Simulation summary

the aqueous oxidation of the Si-Si bond of Si(OH)-Si under the dimer of a nine-atom cage cut from Si(100) and capped with H (a cluster model of silicon) by peracetic acid, 3 further explicit waters, etchant at 1 mol/L, multistep oxidation | ωB97M-V/SMD//B3LYP-D4 (remark: this method missed its lab check) | activation free energy at 25 °C (largest rise from the reactants or any earlier minimum): 78.4 kJ/mol | per-bond log10 TST rate (rate in s⁻¹) for 1 M etchant at T = 25 °C: -0.9 | log k2 (Eyring, per bond, k2 in M⁻¹ s⁻¹, 25 °C, infinite dilution): -0.9
free-standing HfO2 slab (parent phase: polar orthorhombic Pca21, orientation: (011), cation layers: 8), c as the polar axis, H⁺ adsorbed on the negative surface and O exchanged for N on the positive surface, 1 of each per cell of area 37 Å² | r2SCAN+rVV10 (remark: not checked against measurements) | average Bader charge per cation in cation layer 7 from the P+ surface: 2.67 e | average Bader charge per cation in cation layer 8 from the P+ surface: 2.61 e
gaseous MoH3, name: molybdenum trihydride | ωB97X-D3(BJ) | energy of zero-point vibrations: 0.456 eV
reaction MoCp2* + H* → Mo(Cp)* + CpH* on Si-terminated tetragonal MoSi2(112) | rev-vdW-DF2 (remark: the surface itself rearranges; the saddle is only one stage's, and another may be higher; DFT didn't follow the whole path) | breaking Mo-C bond distance at the TS: 2.50 Å | TS C···H distance (bond formation): 1.60 Å | abs(ν_imag) at the TS, rigid slab: 701 cm⁻¹ | net atomic Bader charges summed over the adsorbate in the transition state: -0.84 e | E_ZPE(TS) − E_ZPE(IS): -0.02 eV
reaction Al(acac)(CH3)* → Al(CH3)* + acac* on Ru(0001), acac: acetylacetonate | r2SCAN+rVV10//rev-vdW-DF2 (remark: the same calculation in rev-vdW-DF2 missed its lab check) | energy barrier for the surface reaction from the adsorbed initial state: 1.14 eV
amorphous SiO2 with 4.1 OH per nm², H2 adsorbed on a full inhibitor layer of hexamethyldisilazane (bound by SiMe3(NHSiMe3) + H* → SiC3H9* + SiC3H11N; 2.8 per nm²), 1.45 nm² cell | r2SCAN+rVV10 (remark: one patch of a glass that a learned potential made; the slab has a lower form) | shortest H_mol···H_surf contact: 2.63 Å | Q_Bader(adsorbate): 0.00 e
CH2NH2(ads) → CH2(ads) + NH2(ads) on Mo(111) | harmonic transition-state theory on RPBE//rev-vdW-DF2 | log10(kf/s⁻¹) at 200 °C: 6.0 | log10(kf/s⁻¹) at 300 °C: 7.4 | log10(kf/s⁻¹) at 400 °C: 8.3 | 300 °C reverse rate constant per site at unit coverages, log10(k/s⁻¹): -1.1
amorphous InGaZnO4 (cooled at 3 K/ps), O atom (bonded to 1 In, 2 Ga and 1 Zn; 3.60 Å from the defect) at interstitial H (charge -1; as H on metal; nearest metals Zn at 1.7 Å, In at 2.0 Å, Ga at 2.4 Å, Zn at 3.0 Å and Ga at 3.1 Å) | r2SCAN meta-GGA (remark: not checked against measurements; a learned potential made the glass; usually not the lowest form at this charge; without the cell's charged background, about 0.2 eV higher per unit of positive charge; with the core hole its sign may differ) | initial-state O 1s core-level shift (CLS) from the mean O binding energy in the defect-free film: -0.05 eV | initial-state O 1s core-level binding energy shift relative to the same atom in the defect-free structure: -0.07 eV
Si(111) whose top-layer Si atoms each carry one H, etch step (*Si)GeH2(OH) + HF(g) → *SiH + GeH2F(OH)(g) (HF breaking the last Ge-Si back bond), 1.15 nm² supercell | transition-state theory on ωB97M-V//r2SCAN+rVV10 (remark: r2SCAN+rVV10 missed its lab check on barriers) | log10 of the rate per vacant site in s⁻¹ for barrier crossing from the gas phase, 1 Torr and 25 °C: -23.9 | log10 of the rate per vacant site in s⁻¹ for barrier crossing from the gas phase, 1 Torr and 250 °C: -12.5 | log10 of the rate per vacant site in s⁻¹ for barrier crossing from the gas phase, 1 Torr and 600 °C: -6.3 | log10(k/s⁻¹) from the adsorbed state at 25 °C: -21.8 | log10(k/s⁻¹) from the adsorbed state at 250 °C: -7.1 | log10(k/s⁻¹) from the adsorbed state at 600 °C: 0.8
Si3N4(0001) (β phase, NH2: 6.0 nm⁻², NH: 6.0 nm⁻²), Cl atom (bonded to Ga; accepting an H bond from N; one of 3 alike) of intact adsorbed GaCl3, surface coverage 0.67 nm⁻² | HSE06 ΔSCF on r2SCAN+rVV10 geometries (remark: its lab check passed, but had no case like this) | chlorine 2p3/2 ionisation energy referred to the adsorbate-free surface's vacuum level after calibration against a single measured line: 203.04 eV
cyclo[C(CH2CH3)(SiH)CHCHCHCH]* on Ni/Si-terminated NiSi(111) | optB88-vdW//rev-vdW-DF2 (remark: the same calculation in rev-vdW-DF2 missed its lab check; the surface itself rearranges) | formation energy relative to CH4(g), SiH4(g) and H2(g): 5.21 eV
initially bare bixbyite Y2O3(111), after replacing 3.1 O per nm² by 2 Cl each, 1.94 nm² cell | r2SCAN+rVV10 (remark: a rebuilt layer, which a real surface needn't reach) | Ev of the slab's upper half relative to E_vac: -7.62 eV | CBM of the slab's upper half vs. vacuum: -3.00 eV
α-aluminium oxide (R-3c), point defect Cd_Al, total magnetization (μB): 2 for q = +1, 1 for q = 0 | DD-r2SCAN (remark: such values missed their lab check) | photoluminescence linewidth at 0 K for recombination of a conduction-band electron with the defect in charge state +1: 0.59 eV | 0 K emission peak width (FWHM) for capture of a VBM hole by the 0 charge state: 0.55 eV
amorphous Al2O3/amorphous InGaZnO4 heterostructure, O atom (bonded to 1 H at 0.98 Å, 1 Ga at 1.91 Å and 1 Zn at 1.92 Å; bonded to the added H; 1.7 Å into the amorphous InGaZnO4 from the interface) at an O vacancy with added 2 H (charge +4; 1.8 Å into the amorphous InGaZnO4 from the interface) in a stack | r2SCAN ΔSCF on HSE06 geometries (remark: atoms' shifts narrowly missed their lab check; one small model of the interface; includes a wider rearrangement of the stack; atoms move off their sites; the passivant doesn't stay bonded at the defect; the defect has rebonded away from its first site) | O 1s chemical shift relative to the same atom in the absence of the defect: 3.36 eV
clean TiN(100), reaction MoF6 → MoF5* + F*, surface cell area 1.16 nm² | r2SCAN+rVV10 (remark: this method missed its lab check on barriers; a structure isn't fully relaxed; the path was followed in a higher electronic state) | reaction barrier from the adsorbed state: 0.38 eV | transition-state energy relative to the separated reactants: -4.57 eV
wurtzite AlN with B on 8.33% of the cation sites, (0001) film at +3% biaxial strain, one quasi-random Al44B4N48 cell, single domain | DFT-LDA (remark: not checked against measurements) | C11: 355 GPa | C12: 105 GPa | C13: 116 GPa | C33: 290 GPa | C44: 131 GPa